{"formula": "CaAs", "sg": "P-62m", "case": "Si on As's site, site 2e at 0 0 0.29", "xc": "r2SCAN+rVV10 with HSE06 band edges", "remark": "further charges may be stable", "(+1/0) CTL above the VBM [eV]": 0.08, "(+1/0) CTL below the CBM [eV]": 0.31}
{"formula": "ScCrF6", "sg": "Fm-3m", "case": "(100) surface, ending in F over ScCrF4", "xc": "r2SCAN+U", "local magnetic moment of the topmost Cr atoms [μ_B]": 2.26}
{"formula": "La2NiGa10", "sg": "I4/mmm", "case": "(001) surface, ending in half a plane of La over Ga", "xc": "DFT-r2SCAN", "average surface formation energy [J/m^2]": 1.12, "tensile surface stress averaged over both faces and all in-plane directions [N/m]": 2.2}
{"formula": "Bi₁₄O₁₆(SeO₄)₅", "sg": "C2, #5", "case": "substitutional F on the O site (FO), site 4c at 0.23 0.22 0.31", "xc": "DD-RSH-CAM", "(+1/−1) CTL above the VBM [eV]": 2.72, "(+1/−1) CTL below the CBM [eV]": 2.03}
{"formula": "Ti3O5", "sg": "P2/c", "xc": "r2SCAN+U", "heat of formation [eV atom⁻¹]": -3.2, "measured": "Ti3O5 (α): formation enthalpy = -2459.1 kJ/mol (single crystal, 298.15 K)"}
{"formula": "Ba₂MnSbO₆", "sg": "I4/mmm, #139", "xc": "r2SCAN+U", "volume per atom [Å³/atom]": 13}
{"formula": "sodium copper titanium sulfide (NaCuTiS₃)", "sg": "Pnma, #62", "case": "Na vacancy (VNa), in the growth that favours it most", "xc": "r2SCAN with HSE06 band edges", "remark": "further charges may be stable", "formation energy at the VBM for charge state -1 [eV]": 0.51}
{"formula": "Mg₂Sn₂AsP₃", "sg": "C2, #5", "case": "(1 1 1̄) surface, top layer MgSnP₂, then MgSnAsP, from the bulk band edges", "xc": "DFT-HSE06", "E_vac − E_VBM [eV]": 5.8}